{"compound": "[Bi(C4H4O6)(H2O)5]⁺ dissolved in water", "system": "distorted pentagonal bipyramidal, singlet, ligand bound by 1 alcohol O and 1 carboxyl O, protonated at alcohol O and carboxyl O; ligand, in any protonation state: L-tartrate", "method": "B3LYP-D4/C-PCM with no outer waters", "bond length from Bi to the ligand's alcohol O [Å]": 2.159, "length of the bond between Bi and the carboxyl O of the ligand [Å]": 2.308, "shortest Bi–OH2 bond length [Å]": 2.491, "maximum Bi–O(water) bond length [Å]": 2.730}